| Compound | Symmetry | System | Theory | Remark | Result |
|---|---|---|---|---|---|
| zinc-blende ZnS | F-43m | vacancy of S, charge 0, atom: Zn with 3 S at 2.39 to 2.45 Å and 2 Zn at 2.89 Å, 1.8 Å from the defect | r2SCAN | the vacancy's electrons may be shared out unevenly | Bader charge of Zn (ground state) 0.64 e; change in the Bader charge of Zn (from the perfect crystal) -0.30 e |
| amorphous indium gallium zinc oxide with an atomic ratio of In:Ga:Zn = 1:3:6 | - | Zn atom (bonded to 4 O; 3.72 Å from the defect) at an O vacancy holding two H (charge 0; as two H on metals; the missing O was bonded to 3 In and 1 Zn; nearest metals Zn at 2.3 Å, In at 2.3 Å, In at 2.4 Å, In at 2.5 Å and In at 3.0 Å) | HSE06 on r2SCAN geometries | such values missed their lab check; a learned potential made the glass | quadrupole coupling C_Q of ⁶⁷Zn -24.2 MHz |
| transition state of the gas-phase reaction Hf(MeCp)2(CH3)2 + SiH(NH2)3 → HfH(MeCp)(CH3)2 + Si(NH2)3(cyclo[C(CH3)CHCHCHCH]) | - | singlet path; second reactant: a molecular model of a hydride on nitride; surface modeled: silicon nitride | ωB97X-D3(BJ) | another of the model's groups binds in the highest saddle, which may lie too low | Si-C distance (forming bond) 2.18 Å; Si-C Mayer bond order (forming bond) 0.62 |
| monoclinic ZrO2 | - | Ga–Ga defect pair (Ga_Zr–Ga_Zr), charge -2, atom: Ga with 6 O at 1.94 to 2.32 Å, part of the defect | PBEsol ΔSCF on r2SCAN geometries | such values missed their lab check, which had only other elements | core-level Ga 2p binding-energy shift (relative to Ga on Zr's site at charge -1) -0.28 eV |
| Ir in place of one Co atom 1.9 Å below the ferromagnetic Co(0001) surface | - | - | rev-vdW-DF2 | - | height of Ir above the clean surface's top atoms -1.91 Å; displacement of Ir from the lattice site 0.03 Å; distance from Ir to the nearest Co 2.48 Å; Bader charge of Ir -0.57 e; change in the slab's magnetic moment -0.9 μB; largest displacement of a host atom 0.10 Å |
| H elimination from adsorbed SiH3N(CH3)2 to adsorbed SiH2N(CH3)2 on Si-terminated CoSi2(111) carrying 3.4 EtCp/nm² | - | slab cell with a surface area of 1.49 nm² | rev-vdW-DF2 | this method missed its lab check on clean surfaces' barriers; the layer has a lower arrangement that the search missed; the barrier may be too high, as the path starts above the reactants' lowest state | activation barrier from the adsorbed reactant 1.77 eV; energy of the transition state relative to the gas-phase reactant 1.37 eV |
| non-crystalline sp² BN | - | reaction B-N + HCl → B-Cl + H-N of one molecule with one B-N bond, minimum over the sampled bonds of this type | r2SCAN+rVV10 | barely checked against measurements; the glass is a bond-switching model; probably about 0.2 eV too low, to judge by coupled cluster on molecules; the molecule may have easier ways to react | transition-state energy (relative to the free gas and the empty glass) -0.54 eV |
| aminated m-HfO2(001) (bridging NH2: 3.8 nm⁻², bridging OH: 3.8 nm⁻²) | - | gain peak (mostly the bend of NH bonded to two Hf and Si) in the infrared difference spectrum (after less before, reacting groups only, field normal to the surface, 20 cm-1 line width) of the step N-H* + SiMe3(NMe2) → N-SiMe3* + HNMe2, 1.1 nm² per periodic cell | r2SCAN+rVV10 | not checked against measurements; the product may have lower forms | infrared intensity gained (per cell, as that of one line of the same height) 32 km/mol |
| amorphous indium gallium zinc oxide with an atomic ratio of In:Ga:Zn = 1:1:4 | - | H atom (of a hydroxyl; nearest O at 0.997 and 1.70 Å; its O has Zn at 2.03 Å (which has 5 O), Zn at 2.06 Å (4 O), In at 2.33 Å (6 O)) at interstitial H (charge +1; as a hydroxyl; nearest metals Zn at 2.4 Å, In at 2.5 Å, Zn at 2.5 Å, In at 2.6 Å and Zn at 2.7 Å) | HSE06 on r2SCAN geometries | such values missed their lab check, which had only other elements; a learned potential made the glass; includes a lasting rearrangement of the glass | quadrupole coupling C_Q of ²H 0.199 MHz; field-gradient asymmetry η 0.09 |
| amorphous gallium zinc oxide with an atomic Ga:Zn ratio of 1:5 | - | O atom (bonded to 4 Zn; 2.81 Å from the defect) at an O vacancy (charge 0; the missing O was bonded to 1 Ga and 3 Zn; nearest metals Zn at 1.5 Å, Zn at 1.6 Å, Zn at 1.6 Å, Ga at 2.6 Å and Zn at 3.2 Å) | r2SCAN | such values missed their lab check; a learned potential made the glass | quadrupole coupling C_Q of ¹⁷O 1.28 MHz; field-gradient asymmetry η 0.82 |
| gas-phase dissociative ionization e⁻ + BH(NMe2)2 → BH(NMe2) + NMe2⁺ (rearranged) + 2 e⁻ | - | - | PBE0-D3(BJ)//ωB97X-D3(BJ) | not checked against measurements | thermochemical threshold energy at 0 K 10.52 eV |
| V_O–2H complex near the interface of a-HfO2 on a-Al2O3 | - | z = 0.1 Å into amorphous Al2O3, with z = 0 at interface 1 | HSE06 | one site in one model; includes a wider rearrangement of the stack; not checked against measurements | binding energy (positive if bound) relative to 2 free H atoms (charge +1 before and after) 4.07 eV; binding energy (positive if bound) relative to 2 free H atoms (charge 0 before and after) 5.87 eV; binding energy (positive if bound) relative to 2 free H atoms (Fermi level at the CBM of amorphous HfO2) 5.87 eV |
| sublimation 1/2 Ga2(C2H6NO)2(Et)4(s) → GaC6H16NO(g) (C2H6NO has SMILES NCC[O-]) | - | hypothetical molecular crystal isostructural with its aluminum counterpart, space group P21/c, 2 formula units per primitive cell | rev-vdW-DF2 | this method missed its lab check on differences between like compounds; probably too high, as the crystal has no thermal expansion or disorder | sublimation entropy at 298 K and 1 bar 222 J/(mol K) |
| gaseous Ag2(thd)2(PEt3)2 | - | from the crystal with space group P-1, Z = 2 per primitive cell | rev-vdW-DF2 | - | lowest harmonic wavenumber 6 cm-1 |
| an O vacancy with added H and F near the interface of amorphous Al2O3 on amorphous InGaZnO4 | - | 5.1 Å into the amorphous Al2O3 from interface 1 | r2SCAN | one site in one model; a nearby site is lower; a lower state of another sort isn't counted; a lower structure may be missing; not checked against measurements | passivation reaction energy (negative if exothermic) exchanging atoms with H2 molecules and F2 molecules (Fermi level at mid-gap of amorphous InGaZnO4) -6.01 eV; passivation reaction energy (negative if exothermic) from HF (Fermi level at mid-gap of amorphous InGaZnO4) -3.19 eV |
| intermediate in the aqueous cleavage of the Si-Cl bond of Si(SiH3)3-Cl (a cluster model of silicon after a halogen's etch) by HF2⁻ | - | 3 further explicit waters, etchant at 1 mol/L, associative path; at this point: adduct | ωB97M-V/SMD//B3LYP-D4 | - | Si-Cl Wiberg bond order (bond to the leaving group) 0.25; intrinsic atomic orbital charge on the central Si 0.47 e; intrinsic atomic orbital charge on the leaving Cl -0.71 e; Si-F Wiberg bond order (new bond) 0.46 |
| alpha-GaN | - | vacancy–H defect pair (V_N–H_i), charge +2, atom: Ga with 3 N at 1.88 Å, 2.3 Å from the defect | HSE06 ΔSCF on r2SCAN geometries | such values missed their lab check, which had only other elements; the H fills the vacancy | core-level Ga 2p binding-energy shift (relative to the perfect crystal) 1.60 eV |
| amorphous indium zinc oxide with an atomic In:Zn ratio of 5:1 | - | O atom (neighbours In at 2.06 Å (which has 6 O), In at 2.07 Å (5 O), In at 2.13 Å (5 O)), melt-quench model no. 6, without defects, 1 eV smearing, energy calibration from the experimental ZnO peak position | r2SCAN with half a core hole | not checked against measurements; a learned potential made the glass | peak cross-section of the O K-edge absorption (1st of 2 peaks) 0.96 Mb; peak cross-section of the O K-edge absorption (2nd of 2 peaks) 0.84 Mb |
| fluorinated rutile SnO2(110), with 9.3 F per nm² | - | reaction Sn* + 4 F* + SiBr4(g) → Sn vacancy + SnF3Br(g) + SiFBr3(g) at a top Sn atom (originally bonded to 5 O and 1 F), 1.29 nm² cell | rev-vdW-DF2//r2SCAN+rVV10 | r2SCAN+rVV10 missed its lab check on which materials etch; sensitive to the slab's thickness | overall reaction energy per atom removed 3.59 eV |
| an O vacancy with added 2 H near the interface of Si4O5N2 on Si(001) | - | 4.7 Å into the amorphous Si4O5N2 from interface 1 | HSE06 | one site in one model; the defect moves or rebonds away from this site; its rebonding leaves an atom further out short of a bond; its depth differs with its charge; not checked against measurements | binding energy (positive if bound) relative to 2 free H atoms (Fermi level at the VBM of Si) 6.78 eV |
| amorphous indium gallium zinc oxide with an atomic ratio of In:Ga:Zn = 10:1:1 | - | In atom (bonded to 6 O; 3.80 Å from the defect) at an O vacancy holding one H (charge +1; as H on metal; the missing O was bonded to 4 In; nearest metals In at 2.1 Å, In at 2.1 Å, In at 2.5 Å, In at 2.9 Å and Zn at 3.7 Å) | HSE06 on r2SCAN geometries | such values missed their lab check, which had only other elements; a learned potential made the glass | quadrupole coupling C_Q of ¹¹⁵In 251 MHz |
| amorphous gallium zinc oxide with an atomic Ga:Zn ratio of 5:1 | - | O atom (bonded to 2 Ga and 2 Zn; 3.36 Å from the defect) at interstitial H (charge -1; as a hydroxyl; nearest metals Ga at 2.3 Å, Zn at 2.4 Å, Ga at 2.6 Å, Ga at 3.1 Å and Zn at 3.2 Å) | LAK on r2SCAN geometries | such values missed their lab check; a learned potential made the glass; metals trap two of the electrons | quadrupole coupling C_Q of ¹⁷O 2.47 MHz |
| V_C near the SiO2/4H-SiC(11-20) interface | - | distance to interface 1: 2.3 Å, within 4H-SiC, site coordination: 4 Si | TASK | one site in one model; the carrier is trapped on other atoms nearby; involves a charge that breaks a bond of the interface's own; the same calculation in HSE06 missed its lab check | transition level above valence band of 4H-SiC (+1/0) 0.94 eV; transition level above valence band of 4H-SiC (0/-1) 2.12 eV |
| Co(CO)3(NO) adsorbed on the CH3-precovered (4.4 nm⁻²), Al/Co-terminated CoAl(110) surface | - | slab cell with a surface area of 0.91 nm² | rev-vdW-DF2 | the layer rearranges into a higher form than its reference, and a lower one may exist | shortest bond from adsorbate Co to surface Co 2.46 Å; shortest bond from adsorbate Co to surface Al 2.77 Å; shortest bond from adsorbate C to surface Co 1.81 Å; shortest bond from adsorbate N to surface Al 1.84 Å; shortest bond from adsorbate N to surface Co 1.86 Å; shortest bond from adsorbate O to surface Al 1.83 Å |
| gaseous CH2FI | - | name: fluoroiodomethane | ωB97M-V//ωB97X-D3(BJ) | - | I 5p share of the extra electron's orbital in the fragmented anion 97 %; root-mean-square radius of the extra electron's orbital in the fragmented anion 1.6 Å |
| bare MgO(100) | - | band of the rock of CH3 bonded to Mg and Si (mixed with the rock of CH3 bonded to Si; the lower in wavenumber of 2 such; 2 modes per cell) at the reacting site after the step SiMe3(NMe2) → SiMe3* + NMe2*, 1.4 nm² cell | HSE06-D3(BJ) | such values missed their lab check in r2SCAN+rVV10; the product may have lower forms | harmonic wavenumber (intensity-weighted mean) 702 cm-1 |
| gaseous SiMe(NC4H8) | - | name: methyl(pyrrolidino)silicon | G0W0@ωB97X-D3(BJ)//ωB97X-D3(BJ) | - | binding energy of occupied level 1 (counted from the highest, with levels of like energy grouped) 8.1 eV; binding energy of occupied level 2 (counted from the highest, with levels of like energy grouped) 9.1 eV; binding energy of occupied level 3 (counted from the highest, with levels of like energy grouped) 11.5 eV; binding energy of occupied level 4 (counted from the highest, with levels of like energy grouped) 12.2 eV; binding energy of occupied level 5 (counted from the highest, with levels of like energy grouped) 12.4 eV; binding energy of occupied level 6 (counted from the highest, with levels of like energy grouped) 13.7 eV |
| otherwise clean AlSb(110) | - | reaction C2H5* + H* → C2H6(g) (recombinative desorption) at two bonded surface atoms (Al-C2H5 and Sb-H), 1.61 nm² cell | rev-vdW-DF2//r2SCAN+rVV10 | r2SCAN+rVV10 missed its lab check on barriers | activation barrier 1.05 eV; reverse barrier (from the adsorbed products) 1.46 eV |
| Ru | P6_3/mmc | ordered alloy formed by replacing 1 out of every 16 Ru atoms with Pd, charge-neutral Ru15Pd cell with P-6m2 symmetry, under [0001] uniaxial tensile stress, remaining stresses zero | PBEsol | - | true tensile stress (at 10% tensile strain) 38.1 GPa; true tensile stress (at 11.2% tensile strain) 38.8 GPa; true tensile stress (at 12.5% tensile strain) 38.4 GPa; true tensile stress (at 15% tensile strain) 38.6 GPa; true tensile stress (at 17.5% tensile strain) 38.0 GPa |
| Ta4N5 | I4/m | calcium impurity atoms dissolved, element-rich limits at μ_i = μ_i(pure element) or where a vacancy formation energy reaches zero, other compounds neglected | optB86b-vdW on r2SCAN geometries | not checked against measurements | equilibrium activation energy of diffusion as an interstitial, from its most stable site (Ta-rich) 5.40 eV; equilibrium activation energy of diffusion as an interstitial, from its most stable site (N-rich) 7.23 eV |
| Ni at the grain boundary of a Σ5 (001) twist bicrystal of fcc Cu | - | occupying Cu lattice sites, 1.56 solutes per nm² | LAK + Landauer transport | the same calculation in r2SCAN missed its lab check on pure metals' clean boundaries; the solute hardly binds there; the solute's site lies off the boundary plane; may not be converged | specific resistance added to the clean boundary's 0.018 fΩ m²; specific resistance 0.174 fΩ m²; mean electron reflection probability 16.1 %; Landauer conductance per area 0.9259 ×10¹⁵ S/m² |
| bare GaP(110) surface | - | etch step CH2F2(g) → CH2F (on 1 P) + F (on 1 Ga) (CH2F2 breaking its C-F bond), 1.25 nm² slab cell | transition-state theory on ωB97M-V//r2SCAN+rVV10 | not checked against measurements | log10 of the rate of crossing the barrier in s⁻¹ (from the gas at 1 Torr, per free site, 25 °C) -10.6; log10 of the rate of crossing the barrier in s⁻¹ (from the gas at 1 Torr, per free site, 250 °C) -5.4; log10 of the rate of crossing the barrier in s⁻¹ (from the gas at 1 Torr, per free site, 600 °C) -2.4; log10 of the rate constant of crossing the barrier in s⁻¹ (from the adsorbed state, 25 °C) -6.4; log10 of the rate constant of crossing the barrier in s⁻¹ (from the adsorbed state, 250 °C) 1.4; log10 of the rate constant of crossing the barrier in s⁻¹ (from the adsorbed state, 600 °C) 5.5 |